DFT results

La3Bi7 (Cmmm) by r2SCAN -> lattice constant a 4.895 Å, lattice constant b 26.88 Å, lattice constant c 4.870 Å, density 9.743 g/cm³, mean distance to the nearest neighbour 3.412 Å, shortest distance between two atoms 3.378 Å
Ba$_2$MgRuO$_6$ (Fm$\bar{3}$m), Mo$_{Ru}$ center, 1 in every 4 substituted by r2SCAN (remark: not the ground state) -> lattice constant a 8.067 Å, mean distance from the doped site to its 6 nearest neighbours 1.927 Å, change in volume per atom 0.408 %
Cr$_2$RhN (P$\bar{6}$m2) by r2SCAN -> lattice constant a 2.664 Å, lattice constant c 6.727 Å
BaFeNiP$_2$ (Imm2), Eu$_{Ba}$ center, 1 in every 6 substituted by PBEsol -> lattice constant a 3.758 Å, lattice constant b 3.757 Å, lattice constant c 12.13 Å, mean distance from the doped site to its 22 nearest neighbours 3.526 Å, change in volume per atom -1.926 %
MgZn2S3 (Pmn21), Sb substituting for S (next to 1 Mg and 3 Zn), 1 in 12 by r2SCAN -> lattice constant a 3.854 Å, lattice constant b 11.77 Å, lattice constant c 5.625 Å, mean distance from the doped site to its 4 nearest neighbours 2.611 Å, change in volume per atom 3.420 %
tungsten hemiboride (I4/mcm), Al$_{W}$ center, 1 in every 16 substituted by r2SCAN -> lattice constant a 5.559 Å, lattice constant c 4.732 Å, mean distance from the doped site to its 15 nearest neighbours 2.753 Å, change in volume per atom -0.640 %
Si$_4$C (I4$_1$/amd), Ge$_{Si}$ center (next to 2 C), 1 in every 40 substituted by r2SCAN -> lattice constant a 3.527 Å, lattice constant c 25.45 Å, mean distance from the doped site to its 2 nearest neighbours 2.144 Å, change in volume per atom 0.432 %
ScMnNi4 (F-43m), Li substituting for Ni, 1 in 16 by r2SCAN -> lattice constant a 6.739 Å, mean distance from the doped site to its 6 nearest neighbours 2.379 Å, change in volume per atom 0.449 %
Hg2PoTe (P4/mmm) by r2SCAN -> lattice constant a 4.367 Å, lattice constant c 6.171 Å
wurtzite GaP (P63mc), Ni substituting for Ga, 1 in 18 by r2SCAN -> lattice constant a 3.829 Å, lattice constant c 6.309 Å, mean distance from the doped site to its 4 nearest neighbours 2.237 Å, change in volume per atom -1.157 %
CrB-type scandium monosilicide (Cmcm), Ta$_{Sc}$ center, 1 in every 14 substituted by r2SCAN -> lattice constant a 3.940 Å, lattice constant b 9.842 Å, lattice constant c 3.665 Å, mean distance from the doped site to its 7 nearest neighbours 2.741 Å, change in volume per atom -1.750 %
B2 TiRu (Pm-3m), Cu substituting for Ti, 1 in 16 by r2SCAN -> lattice constant a 3.058 Å, mean distance from the doped site to its 8 nearest neighbours 2.693 Å, change in volume per atom -0.830 %
In$_3$Al$_3$As$_4$Sb$_2$ (P2), Zn$_{In}$ center (next to 2 As and 2 Sb), 1 in every 6 substituted by r2SCAN -> lattice constant a 5.963 Å, lattice constant b 5.955 Å, lattice constant c 9.604 Å, mean distance from the doped site to its 4 nearest neighbours 2.578 Å, change in volume per atom -2.002 %
MgSc$_2$SnO$_6$ (R3), Zn$_{Mg}$ center, 1 in every 4 substituted by r2SCAN -> lattice constant a 5.297 Å, lattice constant c 14.22 Å, mean distance from the doped site to its 6 nearest neighbours 2.161 Å, change in volume per atom 0.219 %
magnesium metasilicate post-perovskite (Cmcm), Cr$_{Si}$ center, 1 in every 12 substituted by HSE06 -> lattice constant a 2.692 Å, lattice constant b 9.100 Å, lattice constant c 6.671 Å, mean distance from the doped site to its 6 nearest neighbours 1.888 Å, change in volume per atom 1.034 %
AgZn$_2$AlO$_4$ (I$\bar{4}$2m) by r2SCAN -> lattice constant a 4.817 Å, lattice constant c 8.353 Å